Calculations on La6In2Al (P-62m) with PBEsol yield an average volume per atom of 31.5 Å³ per atom.
Calculations on Sr6Rh2Ag (P-31m) with r2SCAN yield an average volume per atom of 38.9 Å³ per atom.
Calculations on ScYAsSb (R3m) with r2SCAN yield an average volume per atom of 25.0 Å³ per atom.
With PET-MAD-S 1.6 (machine-learned potential), we obtain for Ag4Zn2TiGeSe8 (C2) an average volume per atom of 24.9 Å³ per atom.
With r2SCAN, we obtain for La4Ti2N4TeS3 (Amm2) an average volume per atom of 19.0 Å³ per atom.
Calculations on ZrNbRu2 (Fm-3m) with r2SCAN yield an average volume per atom of 16.5 Å³ per atom.
With PET-OMat-S (machine-learned potential), we obtain for TiRuPtAl (P4mm) an average volume per atom of 14.7 Å³ per atom.
With PET-MAD-S 1.6 (machine-learned potential), we obtain for Li2RaGeTe2Se2 (Fmm2) an average volume per atom of 30.5 Å³ per atom.
With MACE-MPA-0 (machine-learned potential), we obtain for CuBS2 (I-42d) an average volume per atom of 14.3 Å³ per atom.
Calculations on AgSn2Se3 (Immm) with r2SCAN yield an average volume per atom of 24.4 Å³ per atom.
With r²SCAN+rVV10, we obtain for Cs2OsO2Cl4 (I4/mmm) an average volume per atom of 27.4 Å³ per atom.
Calculations on CaSn2Se3 (C2/m) with PBEsol (remark: doubtful: it relaxed to a cell whose proportions differ from the given one's by over 8%) yield an average volume per atom of 26.3 Å³ per atom.
Calculations on Zr6B3N2 (C2/m) with PET-OMat-S (machine-learned potential) yield an average volume per atom of 14.8 Å³ per atom.
With r2SCAN, we obtain for ZrNbSb (Fmmm) an average volume per atom of 21.2 Å³ per atom.
Calculations on HgZn2S2Se (P3m1) with PET-MAD-S 1.6+D3(BJ) (machine-learned potential) yield an average volume per atom of 22.3 Å³ per atom.
Calculations on InSbSe (Pm) with HSE06+D3 yield an average volume per atom of 34.0 Å³ per atom.